DFT results

crystal, space group, system, functional, remark, result
cubic BAs, F-43m, "Sn on B's site, charge +1, no free-carrier scattering", PBEsol (partly with r2SCAN force constants) + T-matrix and Boltzmann transport, "the same calculation in r2SCAN missed its lab check on dopants that give free carriers; from a small supercell, whose images affect the defect strongly", threshold defect concentration (lowering the lattice thermal conductivity at 300 K by 10%) 6.2e+17 cm⁻³; threshold defect concentration (lowering the lattice thermal conductivity at 300 K by 50%) 6.8e+18 cm⁻³
3C-SiC, F-43m, "I on C's site, charge +3, no free-carrier scattering", r2SCAN + T-matrix and Boltzmann transport, this method missed its lab check on dopants that give free carriers; the defect's scattering is probably a little low; may not be converged in the phonon mesh, threshold defect concentration (lowering the lattice thermal conductivity at 300 K by 10%) 1.5e+18 cm⁻³; threshold defect concentration (lowering the lattice thermal conductivity at 300 K by 50%) 3.8e+19 cm⁻³
zinc-blende GaAs, "F-43m, no. 216", "substitutional Sb impurity at the Ga site, defects of charge +2, ignoring scattering from mobile carriers", r2SCAN + T-matrix and Boltzmann transport, this method missed its lab check on dopants that give free carriers; the defect's scattering is probably a little low; the change in the bonds probably reaches beyond the atoms calculated, threshold defect concentration (lowering the lattice thermal conductivity at 300 K by 10%) 3.3e+19 cm⁻³; threshold defect concentration (lowering the lattice thermal conductivity at 300 K by 50%) 4.8e+20 cm⁻³
zinc-blende BP, "F-43m, no. 216", "substitutional Sb impurity at the B site, q = +1, S = 1/2, no scattering by free electrons or holes", r2SCAN + T-matrix and Boltzmann transport, this method missed its lab check on dopants that give free carriers; leaves out scattering by the defect's spin or reorientation, threshold defect concentration (lowering the lattice thermal conductivity at 300 K by 10%) 1.6e+18 cm⁻³; threshold defect concentration (lowering the lattice thermal conductivity at 300 K by 50%) 2.9e+19 cm⁻³
cubic diamond (C), -, "La substitutional, defects of charge +1, ignoring scattering from mobile carriers", r2SCAN + T-matrix and Boltzmann transport, this method missed its lab check on dopants that give free carriers, threshold defect concentration (lowering the lattice thermal conductivity at 300 K by 10%) 8.6e+17 cm⁻³; threshold defect concentration (lowering the lattice thermal conductivity at 300 K by 50%) 1.2e+19 cm⁻³
BN, F-43m, "interstitial H, charge +1, no free-carrier scattering", PBEsol (partly with r2SCAN force constants) + T-matrix and Boltzmann transport, "the same calculation in r2SCAN missed its lab check on dopants that give free carriers; the defect's scattering is probably a little low; from a small supercell, whose images affect the defect strongly; rough, as an atom is too loosely held to be harmonic", threshold defect concentration (lowering the lattice thermal conductivity at 300 K by 10%) 7.6e+18 cm⁻³; threshold defect concentration (lowering the lattice thermal conductivity at 300 K by 50%) 1.2e+20 cm⁻³
ZnInGaO4, R3m, "N on O's site, ordered model, (3 Ga + 1 Zn)-coordinated O site, charge -1, no free-carrier scattering, averaged over directions", r2SCAN + T-matrix and Boltzmann transport, "this method missed its lab check on dopants that give free carriers; the defect's scattering is probably a little low; the real, disordered material conducts heat much less well", threshold defect concentration (lowering the lattice thermal conductivity at 300 K by 10%) 3.5e+20 cm⁻³
B3 AlP, -, "H interstitial defect, defects of charge +1, ignoring scattering from mobile carriers", HSE06 (partly with r2SCAN force constants) + T-matrix and Boltzmann transport, "the same calculation in r2SCAN missed its lab check on dopants that give free carriers; the defect's scattering is probably a little low; rough, as an atom is too loosely held to be harmonic", threshold defect concentration (lowering the lattice thermal conductivity at 300 K by 10%) 2.9e+18 cm⁻³; threshold defect concentration (lowering the lattice thermal conductivity at 300 K by 50%) 6e+19 cm⁻³